Calculated properties

## Na2CdSnTe4 (I-42m), (100) surface, 4.1 Å film
DFT-LDA results
E_vac − E_CBM: 4.3 eV

## RuPdGe2 (P21), (100) surface, 4.8 Å film
GGA-PBE results
E_vac − E_CBM: 4.6 eV

## MgBe2Pb2S5 (100) (C2/m), 12.9-Å-thick slab
r²SCAN results
E_vac − E_CBM: 4.5 eV

## InAlO3 (10-10) (P63/mmc), 11.4-Å-thick slab
rev-vdW-DF2 results
E_vac − E_CBM: 4.5 eV

## GeSb2Se4 (R3m), freestanding sheet, 1-layer-thick film
HSE03 results
remark: doubtful
E_vac − E_CBM: 5.5 eV

## CuPt-ordered AlGaAs2 (R3m), (11-20) surface, 8.1 Å film
HSE06@PBE results
E_vac − E_CBM: 3.8 eV

## SnSeS (110) (Imma), 5.4-Å-thick slab
GGA-PBE results
E_vac − E_CBM: 4.8 eV

## Bi4Sb2Te9, freestanding sheet
GGA-PBEsol results
E_vac − E_CBM: 4.4 eV

## Zn6SeTe5 (100) (C2), 19.1-Å-thick slab
r²SCAN results
E_vac − E_CBM: 3.4 eV

## rock-salt sodium chloride (001), 11.2-Å-thick slab
GGA-PBEsol results
E_vac − E_CBM: 1.7 eV
experiment: NaCl (Fm-3m): electron affinity 0.5 eV (single crystal, from Ag vacuum threshold minus Ag contact barrier, internal photoemission threshold)

## ZnTe (F-43m), (110) surface, 10.7 Å film
GGA-PBEsol results
E_vac − E_CBM: 3.4 eV
experiment: ZnTe (cubic, F-43m): electron affinity 3.5 eV

## MgSr2H6, film, in (10-10) orientation,, thickness ≈ 9 Å, indices referred to the ordered cell, Cl substituted for the outermost H
HSE06@PBE results
E_vac − E_CBM: 1.4 eV

## litharge (lead(II) oxide), freestanding sheet, thickness of 2 layers
rev-vdW-DF2 results
E_vac − E_CBM: 2.5 eV

## GeBi2Te4 (R3m), freestanding sheet, 1-layer-thick film
rev-vdW-DF2 results
remark: doubtful
E_vac − E_CBM: 5.0 eV

## ScInN2 (P3m1), (11-20) surface, 3.6 Å film
GGA-PBEsol results
E_vac − E_CBM: 3.0 eV

## KHgSb (P63/mmc), (11-20) surface, 4.8 Å film
GGA-PBE results
E_vac − E_CBM: 2.2 eV

## ordered HgSe0.5Te0.5 (11-20) (P3m1), 9.1-Å-thick slab
revPBE results
E_vac − E_CBM: 4.4 eV

## WMoSe4 (C2/m), sheet, 2 layers
HSEsol results
E_vac − E_CBM: 3.8 eV

## alpha-cristobalite silica (001) (P41212), 5.3-Å-thick slab
WC results
E_vac − E_CBM: 4.4 eV
experiment: SiO2 (amorphous): electron affinity 0.9 eV (298 K)

## ordered Sn0.5Ge0.5N (010) (Ima2), 7.7-Å-thick slab
GGA-PBE results
E_vac − E_CBM: 3.4 eV

## ZnAs (Pbca), (001) surface, 11.5 Å film
rev-vdW-DF2 results
E_vac − E_CBM: 4.3 eV

## Sc5InN6 (C2/m), (100) surface, 9.5 Å film
GGA-PBEsol results
E_vac − E_CBM: 3.0 eV

## wurtzite AlAs (P63mc), (11-20) surface, 8.0 Å film
GGA-PBEsol results
E_vac − E_CBM: 3.9 eV
experiment: AlAs (zincblende, F-43m): electron affinity 3.51 eV (298 K)

## W3S5Se (Cm), freestanding sheet, 1-layer-thick film
HSE06@PBE results
remark: doubtful
E_vac − E_CBM: 3.3 eV